| compound | space group | case | method | result |
|---|---|---|---|---|
| Be3SiAs2Te2 | P-4m2, No. 115 | temperature: 300 | r²SCAN | lattice thermal conductivity along the most conductive direction at room temperature (BTE, r2SCAN) 76.35 W/(m K); κ_L (avg., isotopically pure, 300 K, r2SCAN-BTE) 87.51 W/(m K); relative weight of four-phonon processes in the scattering of heat-conducting phonons at room temperature (r2SCAN Boltzmann transport) 11.7 %; phonon mean free path at 50% cumulative lattice thermal conductivity at room temperature (BTE, r2SCAN) 198.7 nm; r2SCAN-BTE κ_l ∥ a at room temperature 76.35 W/(m K); κ_lat,b (300 K, BTE, r2SCAN) 76.35 W/(m K) |
| SiClF3 | R3m | (01-11) surface | r2SCAN+rVV10 | surface formation energy 0.10 J/m^2 |
| orthorhombic tin selenide(210) surface | Pnma, No. 62 | - | r2SCAN+rVV10 | surface formation energy 0.34 J/m^2 |
| lithium trisilicate | Cmc21, No. 36 | temperature: 300 | r²SCAN | lattice contribution to the c-axis thermal conductivity at room temperature from Boltzmann transport theory at the r2SCAN level 4.53 W/(m K) |
| RbSc2F7 | Cmmm | - | DD-RSH-CAM with spin-orbit coupling | calculated E_gap 12.78 eV |
| Zr2(BO4)(AsO4) | I-4m2, No. 119 | - | r²SCAN | G 94 GPa; E-modulus 245 GPa |
| CuMg2Se6 | Pnnm, No. 58 | wavelength: 555, thickness: 200 | r2SCAN+rVV10, from the optical spectrum | ħω_p (Drude) 2.01 eV |
| CsCu2VO4 | I-42d, No. 122 | - | r2SCAN+U | atomic volume 19.2 Å3/atom |